Calculated properties

Within GGA-PBEsol, a neutral Sb self-interstitial in Ba6RhSb2 (#157) (calculated in a cell of 27 atoms) is found to have an electronic DOS in a window of about ±0.4 eV centered on the Fermi energy of 0.713 states/eV per atom. Within r²SCAN, a neutral vacant Sc site (15-fold site) in Sc3PdO (#63) (calculated in a cell of 30 atoms) is found to have an electronic DOS in a window of about ±0.4 eV centered on the Fermi energy of 0.746 states/eV per atom.